First-principles data

formula  space group  system  theory  remark  ∫(ρ↑ − ρ↓) dV over the atom's Voronoi cell [electrons]
HfO2  Pca21, No. 29  F substituting for O paired with La substituting for Hf (FO–LaHf), charge -1, spin 1/2, on the O site with 3 Hf at a mean 2.10 Å, about C1 symmetry, nucleus: Hf with 7 O at 2.06 to 2.22 Å, 3.36 Å from the atom with the most spin  PBEsol on HSE06 geometries  this charge is never the stable one; the electron may be partly the host's own  0.024